Simulation summary

Task: estimate the r2SCAN meta-GGA result for ScZrFeSi2 (C2/m, no. 12).
Answer: 3d-projected electron count per Sc site in the occupied bands 1.9, occupied Sc 3d band center relative to the Fermi level -2.07 eV, 4d-projected electron count per Zr site in the occupied bands 3.2, occupied Zr 4d band center relative to the Fermi level -1.86 eV, 3d-projected electron count per Fe site in the occupied bands 6.9 and occupied Fe 3d band center relative to the Fermi level -2.26 eV

Q: What does r2SCAN meta-GGA give for AuSb2O6 (P42/mnm, no. 136)?
A: The electric field gradient V_zz at Sb is -4.99 ×10²¹ V/m², the EFG asymmetry parameter η at the Sb site is 0.64, the Sb quadrupolar coupling constant C_Q (absolute value) is 65.5 MHz and the highest ν_NQR(Sb) is 18.4 MHz.

Q: What does HSE06 hybrid DFT give for Li4RaAs2 (R-3m)?
A: The computed smallest direct gap is 1.51 eV, the computed band gap including spin-orbit coupling is 1.11 eV and the computed smallest direct gap including spin–orbit coupling (SOC) is 1.41 eV.

Task: estimate the r2SCAN meta-GGA result for LiTl2Rh3F12 (R-3m, no. 166).
Answer: electric field gradient V_zz at Rh -9.23 ×10²¹ V/m² and EFG asymmetry parameter η at the Rh site 0.11

Task: estimate the r2SCAN meta-GGA result for ordered Hf0.75Zr0.25N (P63/mmc, no. 194).
Answer: 5d-projected electron count per Hf site in the occupied bands 2.4, occupied Hf 5d band center relative to the Fermi level -4.98 eV, 4d-projected electron count per Zr site in the occupied bands 2.6, occupied Zr 4d band center relative to the Fermi level -3.74 eV, 2p-projected electron count per N site in the occupied bands 4.1 and occupied N 2p band center relative to the Fermi level -5.78 eV

Task: estimate the r2SCAN meta-GGA result for Ba3PdSn2O9 (P-3m1, no. 164).
Answer: closest Pd–O contact distance 2.03 angstrom, closest Sn–O contact distance 2.05 angstrom and closest Ba–O contact distance 2.86 angstrom

Q: What does r2SCAN+rVV10 give for C13H21NO4S (C2, no. 5)?
A: The heat of formation is -0.27 eV per atom.

Q: What does r2SCAN meta-GGA give for Ti6CO2N3 (C2/m, no. 12)?
A: The real part ε_1 of the complex permittivity for 633 nm light is -12 and the imaginary dielectric function ε_2(633 nm) is 9.4.

Task: estimate the r2SCAN+rVV10 shifted to the HSE06 gap result for Ba4SbAsI2 (P2/m, no. 10).
Answer: computed excess of the optical onset over the energy gap 0.16 eV, E_onset (direct absorption, α = 10/μm) 2.36 eV, direct optical absorption coefficient α at λ = 589 nm 8.2 per μm and ideal solar cell efficiency for a 0.5 μm thick absorber with direct absorption only 28.1 %

Task: estimate the r2SCAN+rVV10 result for AgCrP2Se6 (C2, no. 5).
Answer: C11 95.6 GPa, C12 37.8 GPa, C13 8.0 GPa, C22 96.9 GPa, C23 8.9 GPa and C33 33.0 GPa

Task: estimate the r2SCAN meta-GGA result for HfNiRhAu (Pmmm, no. 47).
Answer: absorptive part ε_2 of the interband dielectric function averaged from 800 to 2500 nm 15

Q: What does r2SCAN meta-GGA give for Ba3CaAu (Pm-3m, no. 221)?
A: The D(E_F) with spin-orbit interaction is 0.74 per eV per atom.